Task: estimate the r²SCAN result for monoclinic Pd5Pt2 (space group C2/m, no. 12).
Answer: site-projected magnetic moment of Pt 0.50 Bohr magnetons

Task: estimate the r2SCAN+rVV10 result for C40H24F4N2O8Ru2 (space group P-1).
Answer: site-projected magnetic moment of Ru 0.79 Bohr magnetons

Q: What does r2SCAN+U+rVV10 give for monoclinic Cl6In3V (space group P21/c, no. 14)?
A: The site-projected magnetic moment of V is 1.78 Bohr magnetons.

Task: estimate the r²SCAN result for monoclinic CoIrTa (space group C2/m, no. 12).
Answer: site-projected magnetic moment of Ta -0.06 Bohr magnetons

Q: What does r²SCAN give for tetragonal Ba2In3Zn5 (space group P-4m2, no. 115)?
A: The site-projected magnetic moment of Ba is 0.04 Bohr magnetons.

Q: What does r²SCAN give for tetragonal AgGd3Rh2 (space group P4/mmm, no. 123)?
A: The site-projected magnetic moment of Rh is -0.26 Bohr magnetons and the site-projected magnetic moment of Ag is 0.04 Bohr magnetons.

Q: What does r2SCAN+U give for RaY2Mn2O7 (space group I4/mmm)?
A: The site-projected magnetic moment of Mn is 3.48 Bohr magnetons.

Q: What does r2SCAN+U give for rhombohedral F6FeRh (space group R-3, no. 148)?
A: The site-projected magnetic moment of Fe is 4.06 Bohr magnetons, the site-projected magnetic moment of Rh is 0.08 Bohr magnetons and the site-projected magnetic moment of F is 0.08 Bohr magnetons.

Task: estimate the r²SCAN result for tetragonal AlNi9Ti2 (space group P4/mmm, no. 123).
Answer: site-projected magnetic moment of Ti -0.04 Bohr magnetons

Task: estimate the r²SCAN result for orthorhombic Co5NiPt4 (space group Pmmm, no. 47).
Answer: site-projected magnetic moment of Ni 0.86 Bohr magnetons

Task: estimate the r2SCAN+U result for cubic AmEuO6TiZr (space group F-43m, no. 216).
Answer: site-projected magnetic moment of Eu 6.81 Bohr magnetons, site-projected magnetic moment of Am 6.45 Bohr magnetons, site-projected magnetic moment of Zr 0.03 Bohr magnetons and site-projected magnetic moment of Ti 0.15 Bohr magnetons

Q: What does r2SCAN+U give for orthorhombic F11Ni6O (space group Amm2, no. 38)?
A: The site-projected magnetic moment of O is 0.82 Bohr magnetons.

Q: What does r2SCAN+U give for bixbyite nickel(III) oxide?
A: The site-projected magnetic moment of O is -0.14 Bohr magnetons.

Q: What does r²SCAN give for cubic Fe6MnV (space group Pm-3, no. 200)?
A: The site-projected magnetic moment of V is -1.53 Bohr magnetons, the site-projected magnetic moment of Mn is -3.05 Bohr magnetons and the site-projected magnetic moment of Fe is 2.73 Bohr magnetons.

Task: estimate the r²SCAN result for trigonal Ba3CaO9Rh2 (space group P-3m1, no. 164).
Answer: site-projected magnetic moment of Rh 0.90 Bohr magnetons

Q: What does r2SCAN+U give for rhombohedral Br12Pu7Se (space group R-3, no. 148)?
A: The site-projected magnetic moment of Se is -0.08 Bohr magnetons.

Q: What does r2SCAN+rVV10 give for monoclinic K2MnSb2Se6 (space group C2/m, no. 12)?
A: The site-projected magnetic moment of Mn is 3.80 Bohr magnetons.

Q: What does r²SCAN give for tetragonal CaLa2Zn2 (space group P4/mbm, no. 127)?
A: The site-projected magnetic moment of Ca is 0.11 Bohr magnetons and the site-projected magnetic moment of La is 0.18 Bohr magnetons.

Q: What does r²SCAN give for hexagonal HPuSe (space group P-6m2, no. 187)?
A: The site-projected magnetic moment of Pu is 4.28 Bohr magnetons and the site-projected magnetic moment of Se is -0.08 Bohr magnetons.

Q: What does r²SCAN give for ScMg (space group P4/nmm)?
A: The site-projected magnetic moment of Sc is 0.34 Bohr magnetons.

Task: estimate the r²SCAN result for monoclinic Ag2NiPd8 (space group C2/m, no. 12).
Answer: site-projected magnetic moment of Ni 1.29 Bohr magnetons

Task: estimate the r²SCAN result for monoclinic EuGe6Na2O14 (space group C2, no. 5).
Answer: site-projected magnetic moment of Eu 6.63 Bohr magnetons

Task: estimate the r2SCAN+U result for Rb2KCrF6 (space group Fm-3m).
Answer: site-projected magnetic moment of Cr 2.41 Bohr magnetons

Q: What does r²SCAN give for monoclinic GeLi4O6Ru (space group C2, no. 5)?
A: The site-projected magnetic moment of Ru is 1.16 Bohr magnetons.

Task: estimate the r2SCAN+U result for tetragonal CaF6LiMo (space group P42nm, no. 102).
Answer: site-projected magnetic moment of Mo 1.76 Bohr magnetons

Task: estimate the r²SCAN result for tetragonal Al2BLaTc2 (space group P4/mmm, no. 123).
Answer: site-projected magnetic moment of Tc 0.11 Bohr magnetons

Q: What does r²SCAN give for cubic Co2Pd (space group Fd-3m, no. 227)?
A: The site-projected magnetic moment of Co is 2.09 Bohr magnetons and the site-projected magnetic moment of Pd is 0.26 Bohr magnetons.

Task: estimate the r²SCAN result for orthorhombic Ru6TaV5 (space group Cmmm, no. 65).
Answer: site-projected magnetic moment of Ta 0.08 Bohr magnetons

Task: estimate the r²SCAN result for tetragonal GaGe3Ni4Sc2 (space group P-4m2, no. 115).
Answer: site-projected magnetic moment of Sc 0.03 Bohr magnetons

Q: What does r2SCAN+rVV10 give for monoclinic K2Pa2PuTe6 (space group C2/m, no. 12)?
A: The site-projected magnetic moment of Pa is 1.21 Bohr magnetons and the site-projected magnetic moment of Pu is 5.26 Bohr magnetons.

Task: estimate the r2SCAN+U result for CrTcF6 (space group C2/m).
Answer: site-projected magnetic moment of Cr 2.51 Bohr magnetons and site-projected magnetic moment of Tc -1.26 Bohr magnetons

Q: What does r²SCAN give for tetragonal Ga3Ti4V (space group I4/mcm, no. 140)?
A: The site-projected magnetic moment of Ti is 0.52 Bohr magnetons.